## Pca2₁ HfO₂ with 12.5% Sn on the cation sites, fully relaxed (zero stress), one Hf₂₈Sn₄O₆₄ SQS realization, single ferroelectric domain, Voigt axes 1 ∥ long lattice vector and 3 ∥ P counted from fluorite
LDA results
remark: not checked against measurements
piezoelectric strain coefficient d33: -3.1 pm/V
piezoelectric strain coefficient d31: -3.5 pm/V
piezoelectric strain coefficient d32: -1.3 pm/V
piezoelectric strain coefficient d15: -2.7 pm/V
piezoelectric strain coefficient d24: 5.8 pm/V
clamped-film piezoelectric coefficient d33,f along c: -4.49 pm/V

## wurtzite-type AlN with calcium substituted on 4.17% and germanium on 4.17% of the cation sites, cell and ions relaxed to zero stress, single Al₄₄Ca₂Ge₂N₄₈ SQS cell
LDA results
remark: not checked against measurements
lattice parameter a: 3.115 Å
c-axis lattice constant: 4.980 Å

## SrTiO₃ (perovskite), I4cm structure, constrained to the CaRuO₃ lattice in the (001) film plane
LDA results
remark: not checked against measurements
strain energy with respect to the stress-free structure: 42.7 meV per formula unit
average in-plane stress (tensile positive): -6.4 GPa
biaxial strain (positive = tensile): -2.11 %

## the reaction AlH2I* → AlH2* + I* on Al/Rh-terminated RhAl(110)
RPBE//rev-vdW-DF2 results
remark: the barrier may be far too high, as the path may not begin at the reactant's lowest pose; the saddle is mainly another motion than the bond's breaking
ETS − E(gas-phase reactant): -1.94 eV